[r2SCAN on HSE06 geometries] alpha-Al2O3, complex formed by a hafnium atom occupying an aluminum lattice site and a germanium atom occupying an aluminum lattice site, charge +1, spin 1/2, about C3 symmetry, nucleus: Al with 6 O at 1.81 to 2.03 Å, 3.77 Å from the atom with the most spin, mean of 3 alike (remark: this charge is never the stable one; the isotropic part lacks core polarization): ²⁷Al isotropic hyperfine coupling constant = 7.72 MHz, axial part b of the aluminum-27 hyperfine interaction (A∥ = A_iso + 2b) = 0.90 MHz
[HSE] wurtzite AlN in P63mc, complex formed by a titanium atom occupying an aluminum lattice site and a lithium atom occupying an aluminum lattice site, charge -2, spin 1/2, about Cs symmetry, nucleus: Al with 4 N at 1.86 to 1.92 Å, 3.26 Å from the atom with the most spin, mean of 2 alike (remark: the isotropic part lacks core polarization): ²⁷Al isotropic hyperfine coupling constant = 10.5 MHz, axial part b of the aluminum-27 hyperfine interaction (A∥ = A_iso + 2b) = 0.90 MHz